Calculated properties

Crystal; Space group; System; Theory; Remark; Result
Ge(110) with a single hydrogen atom chemisorbed on each first-layer germanium atom; -; "etch step (*Ge)(*GeH)GeCl2 → the surface without it + GeCl2(g) (GeCl2 leaving; once the site has reacted with 1 HCl), 1.36 nm² cell"; r2SCAN+rVV10; so low a frequency is only rough; TS imaginary frequency (lower bound) 108 cm-1
AlHCl2* on Al/Ru-terminated RuAl(110); -; -; detailed balance with unit sticking on optB88-vdW//rev-vdW-DF2; "the same calculation in rev-vdW-DF2 missed its lab check on binding energies; some starts fell apart, so it may be short-lived"; "common logarithm of the desorption rate coefficient k_des in s⁻¹ at 200 °C -12.8; common logarithm of the desorption rate coefficient k_des in s⁻¹ at 300 °C -7.7; common logarithm of the desorption rate coefficient k_des in s⁻¹ at 400 °C -4.1"
sulfur-substituted Zn0.67Mg0.33O in the wurtzite structure at an anion-site concentration of 4.17%; -; stress-free, one quasi-random Zn32Mg16O46S2 cell, uniform polarization reversal through the layered hexagonal structure; DFT (r2SCAN); "the same calculation in r2SCAN+rVV10 missed its lab check; real films switch at far lower fields"; "intrinsic coercive field from max. dE/dP along the path, forward switching 13.6 MV/cm; intrinsic coercive field from the maximum slope of the switching path, backward 12.5 MV/cm"
Ti cluster with 6 atoms on Rh(111); -; lowest heaped or upright form; DFT-PBEsol; -; "minimum Ti-Ti interatomic distance in the cluster 2.46 Å; shortest adsorbate–Rh(surface) distance 2.23 Å; total Bader charge of the cluster 4.28 e; cluster-projected net spin moment, Hirshfeld scheme 2.2 μB; E_adh (vs. isolated cluster at its as-adsorbed geometry, positive if bound) 22.97 eV"
RhAl; No. 221; vacancy-mediated migration of cobalt, on Rh's site, paired with a vacancy of Rh; optB86b-vdW on r2SCAN geometries; "not checked against measurements; an upper bound; activation energies built on it missed their lab check"; "E_m (3D) 3.38 eV; highest transition-state energy among the impurity hops, referenced to the ground-state impurity–vacancy complex 3.36 eV"
CO on S's site in free-standing monolayer 1T-SnS2; -; -; rev-vdW-DF2; not checked against measurements; formation energy when neutral (from graphite, O2 gas and α-S) 0.45 eV
InP; -; pair made of a nitrogen-for-phosphorus substitution and a vacant indium site, charge -2, spin 1/2, about Cs symmetry, nucleus: P with 4 In at 2.56 to 2.58 Å, 4.04 Å from the atom with the most spin; r2SCAN on HSE06 geometries; the isotropic part lacks core polarization; "isotropic hfcc a(³¹P) 38.8 MHz; anisotropic part of the ³¹P hyperfine tensor, (A∥ − a_iso)/2 15.5 MHz"
gas-phase silylation Mo(CH2CHCH2)Cp(CO)2 + SiH2Cl2 → Mo(SiHCl2)Cp(CO)2 + CH3CHCH2; -; -; transition-state theory with Eckart tunneling on PBE0-D3(BJ)//ωB97X-D3(BJ); "not checked against measurements; part of the path wasn't followed, so the barrier may be higher"; "base-10 logarithm of the limiting high-pressure rate constant k_∞ in cm³ molecule⁻¹ s⁻¹ at 100 °C -26.4; base-10 logarithm of the limiting high-pressure rate constant k_∞ in cm³ molecule⁻¹ s⁻¹ at 200 °C -23.9; base-10 logarithm of the limiting high-pressure rate constant k_∞ in cm³ molecule⁻¹ s⁻¹ at 300 °C -22.3; base-10 logarithm of the limiting high-pressure rate constant k_∞ in cm³ molecule⁻¹ s⁻¹ at 400 °C -21.1"
clean β-Si3N4(0001) slab; -; "C atom (in C8H12Pt; bonded to H and 2 C, and to N of the surface) of reacted Pt(MeCp)Me3 (split into C9H15Pt (on N and Si) and H (on N)), coverage 0.67 per nm²"; HSE06 ΔSCF on r2SCAN+rVV10 geometries; "not checked against measurements; the surface is metastable, as it has a lower form; other products may be lower"; core-level C 1s binding-energy shift (relative to C bonded to H, 2 C and Pt in gaseous Pt(MeCp)Me3, C-C 1.43 Å, C-Pt 2.33 Å) 1.56 eV
La-Nb co-doped m-ZrO2 (P21/c), 6.25 cat% La and 6.25 cat% Nb; -; clamped to the polar phase's (001) plane at +2% biaxial strain, in its own lowest orientation, one quasi-random Zr28La2Nb2O64 cell; HSE06 on r2SCAN+rVV10 geometries; not checked against measurements; energy above the polar Pca2_1 film -77.6 meV per formula unit
amorphous phase of In-Ga-Zn-O with 2:3:1 cation stoichiometry; -; "In atom (bonded to 6 O; 3.77 Å from the defect) at interstitial H (charge +1; as a hydroxyl; nearest metals Zn at 2.5 Å, In at 2.7 Å, Zn at 2.7 Å, In at 2.8 Å and Ga at 3.1 Å)"; DFT (r2SCAN); "not checked against measurements; a learned potential made the glass; includes a lasting rearrangement of the glass; without the cell's charged background, about 0.2 eV higher per unit of positive charge; with the core hole its sign may differ"; "In 1s XPS binding energy shift (initial-state approximation) referenced to the mean of all In sites in the defect-free film -0.21 eV; ΔE_B(In 1s, initial state) with respect to the same site in the defect-free cell -0.12 eV"
reactant complex of the gas-phase abstraction Ir(acac)(cod) + CH3 → Ir(CH3C(O)CHC(CH2)O)(cod) + CH4; -; "doublet; acac: acetylacetonate, cod: 1,5-cyclooctadiene"; r2SCAN-D4//ωB97X-D3(BJ); not checked against measurements; H_rel (298 K, separated reactants as zero) -70.9 kJ/mol
S diffusion along the coherent interface of Ir(111) with Ru(0001); -; matched at 1:1 surface cells, rotated by 0°, Ru strained by 0.5% and 0.5%; RPBE; "the same calculation in r2SCAN missed its lab check; an idealized interface"; "substitutional S energy relative to the most stable S site there 0.00 eV; substitutional sulfur–iridium vacancy pair energy relative to the most stable sulfur state there 0.93 eV; relative stability of the S interstitial/interstitialcy (energy above the lowest-energy S state there) 1.96 eV"
atomically adsorbed hydrogen on Ta-covered Al3Ta(110) (Al-terminated, initial Ta coverage 17.9 per nm²); -; 1.4 nm² cell; r2SCAN+rVV10//rev-vdW-DF2; the same calculation in rev-vdW-DF2 missed its lab check on clean surfaces; "energy of formation from H2(g) -1.33 eV; adsorption energy penalty vs. the clean surface (positive = weaker binding) -1.38 eV"
LaF3 (0001) surface; -; ligand transfer F* + MoO2Cl2 → Cl* + MoO2FCl, which hands Cl to a top La atom (originally bonded to 9 F), 1.33 nm² cell; rev-vdW-DF2//r2SCAN+rVV10; "r2SCAN+rVV10 missed its lab check on barriers; a higher saddle may lie on the way; a lower path may exist"; "barrier height measured from the adsorbed state 0.25 eV; transition state energy with respect to the separated reactants -0.82 eV"
amorphous La2Hf2O7; -; reaction La-O + H2O → La-OH + H-O of one molecule with one La-O bond, lowest found in a search over such bonds; rev-vdW-DF2 on r2SCAN+rVV10 geometries; "barely checked against measurements; a learned potential made the glass; probably about 0.2 eV too low, to judge by coupled cluster on molecules; the search is unsure in glasses with a metal; the attacked bond doesn't fully break; the energy may include a settling of the glass"; energy of the transition state with respect to the separated reactants (free molecule and glass) -0.75 eV
CH2CHC adsorbed on Ir(100); -; -; rev-vdW-DF2; this method missed its lab check; ΔE_f [CH4(g)/H2(g) reference] 2.14 eV
reaction Cu(hfac)(cod)* + H* → Cu(cod)* + Hhfac* on Al-terminated θ-CuAl2(001) precovered with 13.7 H per nm²; -; 1.83 nm² cell, Hhfac: hexafluoroacetylacetone (enol), cod: 1,5-cyclooctadiene, hfac: hexafluoroacetylacetonate; rev-vdW-DF2; "this method missed its lab check on clean surfaces' barriers; the surface itself rearranges; the layer rearranges into a higher form than its reference, and a lower one may exist; may include a further rebuilding of the surface; the clean surface was searched harder than the layer; only an estimate, as no saddle converged; it binds differently on the clean surface; the clean surface's cell may differ in width; the clean surface's value is doubtful"; TS energy shift, covered minus clean surface, gas-referenced 1.30 eV
Ir impurity at the coincidence-matched Cu(111)/Ta(110) (bcc) heterointerface; -; substituting on the most open Cu site, one solute atom per 0.78 nm², matched at 14:10 surface cells, rotated by 10.2°, Ta strained by 3.1% and -2.7%; DFT (r2SCAN); "not checked against measurements; an idealized interface, with no sites tried inside the Ta"; segregation energy relative to a substitutional site in bulk Cu (negative = favorable segregation) -1.18 eV
TiSi; No. 62; cobalt-for-titanium substitution, rich limits set by the pure elements or spontaneous vacancies, ignoring other compounds; PBEsol on r2SCAN geometries; not checked against measurements; "solution energy of Co under Ti-rich conditions, relative to bulk Co 2.31 eV; solution energy of Co under Si-rich conditions, relative to bulk Co 0.60 eV"
SiO2(101) (α-cristobalite, 4.9 NH2 nm⁻²); -; "N atom (in C6H18N3Zr; bonded to 2 C and Zr; one of 3 alike) of the adsorbed product of the step N-H* + Zr(NMe2)4 → N-Zr(NMe2)3* + HNMe2, coverage 0.61 per nm²"; HSE06 ΔSCF on r2SCAN+rVV10 geometries; "its lab check passed, but had no case like this; one of several forms of this termination; the surface is metastable, as it has a lower form; the product may have lower forms"; N 1s binding energy (referenced to the vacuum level of the adsorbate-free surface, calibrated to one measured line) 401.90 eV
a single Co adatom on Au(100); -; -; transition-state theory on r2SCAN+rVV10; this method missed its lab check on barriers; "k_hop per path along the easiest direction (T = 25 °C) 0.00017 s⁻¹; k_hop per path along the easiest direction (T = 100 °C) 0.34 s⁻¹; k_hop per path along the easiest direction (T = 250 °C) 2000 s⁻¹; k_hop per path along the easiest direction (T = 400 °C) 240000 s⁻¹"
amorphous In-Ga oxide (In:Ga = 1:2); -; "O atom (neighbours Ga at 1.84 Å (which has 4 O), Ga at 1.89 Å (4 O), In at 2.35 Å (6 O), In at 2.54 Å (3 O); 3.66 Å from the defect) at an O vacancy holding one H (charge -1; as H on metal; the missing O was bonded to 1 In and 3 Ga; nearest metals Ga at 1.7 Å, Ga at 1.9 Å, Ga at 2.2 Å, In at 2.5 Å and Ga at 3.4 Å)"; HSE06 ΔSCF on r2SCAN geometries; "not checked against measurements; a learned potential made the glass; it may ionize in a larger cell; metals trap two of the electrons, and in HSE06 such forms are almost never as stable as charge +1; without the cell's charged background, about 0.2 eV higher per unit of positive charge"; O 1s XPS binding energy shift vs. the mean over O atoms in the defect-free film -0.21 eV
the reaction TiCpCl3* → TiCl3* + (Cp)* on Al-terminated Al3Ti(110) precovered with 2.9 CH3CH(CH2)CH3 per nm²; -; 1.4 nm² cell; harmonic transition-state theory on optB88-vdW//rev-vdW-DF2; "the same calculation in rev-vdW-DF2 missed its lab check on clean surfaces' barriers; the barrier may be too high, as the path starts above the reactants' lowest state; the layer rearranges into a higher form than its reference, and a lower one may exist; the search may have missed a lower arrangement of the layer; may be too fast, as any rise to the separated fragments isn't counted"; log10 of the reactive sticking coefficient at 300 °C, neglecting site blocking by the layer -10.7
carbon on the oxygen site with added hydrogen near the interface of a-HfO2 on a-InGa3Zn2O8; -; 0.1 Å into the amorphous HfO2 from interface 1; hybrid DFT (HSE06); "one site in one model; includes a wider rearrangement of the stack; its depth differs with its charge; not checked against measurements"; "E_bind of H (isolated-atom reference, positive = stable against loss of the atom), same charge +4 with and without the atom 1.70 eV; E_bind of H (isolated-atom reference, positive = stable against loss of the atom), same charge +2 with and without the atom 2.35 eV; E_bind of H (isolated-atom reference, positive = stable against loss of the atom), same charge +1 with and without the atom 3.60 eV"
Si; No. 227; interstitial H at the perfect 60° dislocation, Burgers vector 1/2⟨110⟩, line along ⟨110⟩, glide plane (111), core structure: glide set, with a 5/7 ring and its core atoms paired along the line, one defect per 15.4 Å of line; DFT (r2SCAN); this method missed its lab check; "defect–dislocation binding energy at E_F = E_V + 0.21 eV, positive for attraction 0.69 eV; defect–dislocation binding energy at E_F = E_V + 0.34 eV, positive for attraction 0.82 eV"
SiO2 on Si3N4; -; "Si atom (bonded to 3 O at 1.59 to 1.62 Å and 1 N at 1.69 Å; 4.2 Å from the defect's centre; 0.4 Å into the amorphous SiO2 from the interface) at interstitial O (charge +1; spin moment 1 μB; 0.6 Å into the amorphous Si3N4 from the interface) in a stack"; HSE06 ΔSCF; "atoms' shifts narrowly missed their lab check; one small model of the interface; the mean of any spin-split line; the frozen core made Si's shifts 12% too large in test molecules; includes this model's interface dipole"; Si 2p chemical shift from the average binding energy in the bulk-like region of the amorphous Si3N4 in the absence of the defect 0.99 eV
antipolar orthorhombic (Pbca) Hf0.5Zr0.5O2 with Sr on 3.12% of the cation sites and compensating vacancies on 1.56% of the O sites; -; clamped to the polar phase's (001) plane at +1% biaxial strain, in its own lowest orientation, one quasi-random Zr16Hf15SrO63 cell; DFT-PBEsol; not checked against measurements; energy above the polar Pca2_1 film -17.8 meV per formula unit
gas-phase reaction Ta(OH)I4 + H2O → Ta(OH)2I3 + HI; -; -; transition-state theory with Eckart tunneling on CCSD(T)//ωB97X-D3(BJ); "the same calculation in ωB97M-V missed its lab check on rates; its basis overbinds saddles with such heavy atoms, so the barrier is probably too low"; "base-10 logarithm of the limiting high-pressure rate constant k_∞ in cm³ molecule⁻¹ s⁻¹ at 100 °C -15.3; base-10 logarithm of the limiting high-pressure rate constant k_∞ in cm³ molecule⁻¹ s⁻¹ at 200 °C -15.0; base-10 logarithm of the limiting high-pressure rate constant k_∞ in cm³ molecule⁻¹ s⁻¹ at 300 °C -14.8; base-10 logarithm of the limiting high-pressure rate constant k_∞ in cm³ molecule⁻¹ s⁻¹ at 400 °C -14.6"
gas-phase TS for protolytic formation of Zn(OH)2 from Zn(C2H5)(OH) and H2O with release of C2H6; -; singlet path; ωB97X-D3(BJ); -; "forming H–C bond length 1.43 Å; Mayer bond order of the developing hydrogen–carbon bond 0.42"
AlSb; No. 216; recoiling Sb atom, bonded to 4 Al, 144-atom cell at 0 K, kicked about 3° off [-1-1-1], 3° from pointing at a bonded neighbour, on a line that passes 0.1 Å from the Al atom 2.7 Å ahead; r2SCAN molecular dynamics; -; "largest single-atom E_kin excluding the struck atom, following a recoil of 14.3 eV 6.5 eV; largest single-atom E_kin excluding the struck atom, following a recoil of 17.2 eV 8.0 eV; largest single-atom E_kin excluding the struck atom, following a recoil of 20.6 eV 9.9 eV; largest single-atom E_kin excluding the struck atom, following a recoil of 22.6 eV 11.1 eV; largest single-atom E_kin excluding the struck atom, following a recoil of 24.8 eV 12.5 eV"
the reaction SiHBr* → SiBr* + H* on Si-terminated Mo5Si3(110); -; -; optB88-vdW//rev-vdW-DF2; the same calculation in rev-vdW-DF2 missed its lab check; energy barrier for the surface reaction from the adsorbed initial state 0.64 eV